Computed values

Formula; Symmetry; System; Method; Result
kawazulite (Bi₂Te₂Se); -; +3% strain applied along the [11̄00] axis; r²SCAN+D3(BJ)-ATM; "E(ε) − E(0) 5.188 meV atom⁻¹; uniaxial tensile stress (negative in compression) 1.698 GPa"
NaLuRuH6; F-43m; +2.25% shear strain between [110] and [001]; r2SCAN; "E(ε) − E(0) 0.741 meV atom⁻¹; shear stress 1.164 GPa"
NaGeSb; #186; +2% (0001) biaxial strain, out-of-plane dimension fixed; PBEsol; "E(ε) − E(0) 5.447 meV atom⁻¹; avg. in-plane stress (+ = tension) 1.551 GPa"
rock-salt InN; -; +3% [110] uniaxial strain, lateral dimensions fixed; SevenNet-l3i5 (machine-learned potential); "E(ε) − E(0) 9.256 meV atom⁻¹; uniaxial tensile stress (negative in compression) 7.322 GPa"
Sb₂Se₂Te; #166; applied [112̄0]–[0001] shear of +4.5%; PBEsol+D3(BJ); "E(ε) − E(0) 8.217 meV atom⁻¹; shear stress 2.155 GPa"
Cd2Hg2ZnSe5; Cm; +1.5% biaxial strain in the (001) plane, other dimensions held; PET-OMAD-S (machine-learned potential); "E(ε) − E(0) 4.251 meV atom⁻¹; avg. in-plane stress (+ = tension) 1.620 GPa"
NaLiAu₂F₈; #12; (001) biaxial strain, ε = +2.4%; SevenNet-0 (machine-learned potential); "E(ε) − E(0) 3.502 meV atom⁻¹; avg. in-plane stress (+ = tension) 1.462 GPa"
Cs₂TlVSe₄; #121; -2.25% [110] uniaxial strain, lateral dimensions fixed; PBEsol; "E(ε) − E(0) 1.206 meV atom⁻¹; uniaxial tensile stress (negative in compression) -0.515 GPa"
3R-ScCuO₂; -; -1.6% strain applied along the [11̄00] axis; PBEsol; "E(ε) − E(0) 1.815 meV atom⁻¹; uniaxial tensile stress (negative in compression) -2.896 GPa"
ordered Ge₀.₇₅Si₀.₂₅; #51; +3% (010) biaxial strain, out-of-plane dimension fixed; r2SCAN; "E(ε) − E(0) 23.02 meV atom⁻¹; avg. in-plane stress (+ = tension) 5.213 GPa"
ZnGeO₃; #38; +0.8% strain applied along the [010] axis; r²SCAN+D3(BJ)-ATM; "E(ε) − E(0) 0.588 meV atom⁻¹; uniaxial tensile stress (negative in compression) 1.681 GPa"
MnNi₃Ga₂; #164; (0001) biaxial strain, ε = -0.75%; SevenNet-0 (machine-learned potential); "E(ε) − E(0) 1.211 meV atom⁻¹; avg. in-plane stress (+ = tension) -2.134 GPa"